Pd (Fm-3m) was studied in r²SCAN, where its calculated energy gap equals 0.00 eV. Measurements on Pd (Fm-3m) find a band gap of 0 eV (a metal, no gap).
Co2Ni3P3 (I4/mmm) was studied in r²SCAN, where its bulk modulus K equals 192 GPa.
GeO2 (Cm) was studied in r²SCAN, where its formation energy per atom equals -1.79 eV atom⁻¹. Experiment gives GeO2 (hexagonal, P3121) a formation enthalpy of -132.6 kcal/mol.
Within r2SCAN+rVV10, the (20-21) face of Cd(SH)Br (P6_3mc) is found to have a specific surface energy of 0.32 J/m².